Calculated properties

[transition-state theory on RPBE//r2SCAN+rVV10] pristine InP(110) surface, etch step SF6(g) → 2 F (each on 1 In) + SF4 (near the surface, with no covalent bond to it) (SF6 breaking its S-F bond), surface area of 1.47 nm² per cell (remark: not checked against measurements; a spin crossing wasn't calculated): log10 r (r in s⁻¹ per free site) from the gas phase at 1 Torr, 25 °C = -8.9, log10 r (r in s⁻¹ per free site) from the gas phase at 1 Torr, 250 °C = -3.3, log10 r (r in s⁻¹ per free site) from the gas phase at 1 Torr, 600 °C = 0.0
[PBEsol] Al0.67Sc0.33N in the sodium chloride structure with Hf occupying 8.33% of the cation positions and C occupying 8.33% of the anion positions, σ = 0, single SQS configuration, Al28Sc16Hf4C4N44 (remark: the same calculation in r2SCAN+rVV10 missed its lab check): energy above the wurtzite phase = 7.9 meV per formula unit
[r2SCAN+rVV10] (001)-oriented polar orthorhombic Hf0.5Zr0.5O2 (space group Pca2_1) between short-circuited (111)-oriented silver electrodes, 8 cation planes thick, ordered alloy, fcc Ag strained to fit the film, abrupt single-domain model, polarization counted from cubic fluorite, polarized from bottom to top, with one O moved from the film's outermost layer into the electrode at the top interface, one per 79 Å², neutral cell, planes counted from the interface that the polarization points away from (remark: not checked against measurements): DOS at the Fermi level in cation layer 1 = 0.020 per eV per cation, DOS at the Fermi level in cation layer 2 = 0.0015 per eV per cation, DOS at the Fermi level in cation layer 3 = 0.00012 per eV per cation, DOS at the Fermi level in cation layer 4 = 2e-05 per eV per cation, DOS at the Fermi level in cation layer 5 = 7e-05 per eV per cation, DOS at the Fermi level in cation layer 6 = 0.00079 per eV per cation
[r2SCAN+rVV10] amorphous InGaZnO4 with 6.9 OH per nm², band of the Ga-O stretch of O bonded to Ga and Hf (mixed with the Hf-O stretch of O bonded to Ga and Hf; one mode per cell) at the reacting site after the step O-H* + HfCl4 → O-HfCl3* + HCl, 1.2 nm² cell (remark: one small patch, and a learned potential made the glass; the product may have lower forms): average bond length for the stretching mode = 1.840 Å, longitudinal Cartesian force constant between the bonded atoms = 12.5 eV/Å², relative contribution of the named vibration to the band = 59 %
[BEEF-vdW on rev-vdW-DF2 geometries] clean RuAl(110), ordered monolayer of the carboxylic acid C13H23F3O2 (R-COOH → RCOO* + ½ H2, R = 12,12,12-trifluorododecyl), packing density 3.19 molecules/nm², 2 per supercell (remark: this kind of calculation missed its lab check; r2SCAN+rVV10's magnetism here may be an artefact; such changes were mostly too negative): ΔΦ = -0.33 eV
[PBEsol on HSE06 geometries] corundum (aluminium oxide), Ge-Ga pair (Ge_Al–Ga_Al), charge 0, spin 1/2, about C3 symmetry, nucleus: Al with 6 O at 1.84 to 1.98 Å, 2.85 Å from the atom with the most spin, mean of 3 alike (remark: this charge is never the stable one): ²⁷Al quadrupolar coupling constant = 2.06 MHz, atomic spin population (Voronoi partitioning) = -0.001 electrons
[rev-vdW-DF2] bare WC(0001), ending in W, ordered monolayer of the thiol C6H6S (R-SH → RS* + ½ H2, R = phenyl), packing density 3.9 molecules/nm², 2 per supercell (remark: not checked against measurements; a ring has leant over, and binds through its carbons): average reaction energy per adsorbate (uncoated surface and gas as reference, negative = favourable) = -3.00 eV, ΔE_rxn per unit area (vs uncoated surface + gas, negative if exothermic) = -11.7 eV/nm²
[HSE06] Si vacancy with 2 N in place of 2 C beside it near the interface of SiO2 on the polar faces of 4H-SiC, 3.2 Å deep in 4H-SiC, interface 1, Si-face (0001) 4H-SiC/SiO2 (remark: one site in one model; a broken-symmetry spin state): net magnetic moment (spin only) in charge state 0 = 0.00 μB, largest Hirshfeld atomic magnetic moment, on C, in charge state 0 = -0.63 μB
[optB88-vdW//rev-vdW-DF2] reaction CH3OH* → CH3* + OH* on Rh(111) precovered with 1.9 (MeCp) per nm², in-plane cell area 1.57 nm² (remark: the same calculation in rev-vdW-DF2 missed its lab check on clean surfaces' barriers; it binds differently on the clean surface; the clean surface's cell may differ in width): ETS(covered) − ETS(clean), both relative to the gas phase = 0.24 eV
[r2SCAN] W at the Cu/TaN coincidence phase boundary, (111) plane of Cu against the N-terminated (0001) plane of WC-type TaN, solute on an Cu site 0.2 Å from the interface, one per 0.66 nm², 4:3 cell match, 30° rotation, TaN strain -0.6% and -0.6% (remark: not checked against measurements; an idealized interface, with no sites tried inside the TaN; the two sides sheared, so it depends on the coverage): segregation energy ΔE_seg from a bulk Cu substitutional site (negative if bound) = -2.30 eV
[r2SCAN] cubic yttrium(III) oxide (space group Ia-3), Fe interstitial (Fe_i), in the lowest-energy configuration along its migration path (remark: a rival form or path lies close; not checked against measurements): V_rel (q = 0) = 6.0 Å3
[rev-vdW-DF2] decomposition of CH3C(O)CHCCH2* to CH3C(O)CHCCH* and H* on the Sc/Si-terminated (010) surface of ScSi indexed with c < a < b (remark: this method missed its lab check): reaction barrier measured from the adsorbed reactant = 0.91 eV, transition-state energy referenced to the vapor-phase reactant = -2.80 eV